First-principles data

an O vacancy in amorphous InGaZnO4 of low density (4.75 g/cm³) (168-atom sample no. 1) was studied in r2SCAN + transition-state theory (remark: a learned potential made the glass; not checked against measurements), where its log10 D (cm²/s) at 100 °C, E_F at the CBM, with trapping in charge state 0 equals -21.2, its log10 D (cm²/s) at 200 °C, E_F at the CBM, with trapping in charge state 0 equals -17.0, its log10 D (cm²/s) at 300 °C, E_F at the CBM, with trapping in charge state 0 equals -14.3 and its log10 D (cm²/s) at 400 °C, E_F at the CBM, with trapping in charge state 0 equals -12.5.